DFT results

At the r²SCAN level, Pd5Ag2Sb in I4/mmm shows a compression modulus of 149 GPa.
According to r2SCAN+rVV10, Lu₂CTe in No. 194 has a compression modulus of 101 GPa.
According to r²SCAN, Mg3Ag6Zn in P21/m has a compression modulus of 81 GPa.
According to r2SCAN+rVV10, GaKSb₄ in No. 62 has a compression modulus of 26 GPa.
At the r²SCAN level, Al₂Ca₃Ge₃ in No. 62 shows a compression modulus of 55 GPa.
At the r2SCAN+rVV10 level, Sr in No. 225 shows a compression modulus of 12 GPa. In the lab, it shows a bulk modulus of 12 GPa (fcc).
According to r2SCAN+rVV10, SnZnMgO₄ in No. 91 has a compression modulus of 160 GPa.
At the r2SCAN+D4 level, AgP3Se6 in C2 shows a compression modulus of 23 GPa.
According to r²SCAN, KAuCd3 in I4mm has a compression modulus of 37 GPa.
At the r²SCAN level, Cu₃PSe₂S₂ in No. 31 shows a compression modulus of 79 GPa.
At the r2SCAN+rVV10 level, Mn₂Ba₃O₈ in No. 166 shows a compression modulus of 84 GPa.
According to r2SCAN+U, CsCrF4 in P-62m has a compression modulus of 36 GPa.
At the r²SCAN level, PtSc in No. 62 shows a compression modulus of 130 GPa.
At the r²SCAN level, Be₁₇Ca₁₂O₂₉ in No. 216 shows a compression modulus of 113 GPa.
According to r²SCAN, La₄CaSi₃O₁₃ in No. 173 has a compression modulus of 122 GPa.
According to r²SCAN, MoLuO₄ in No. 2 has a compression modulus of 104 GPa.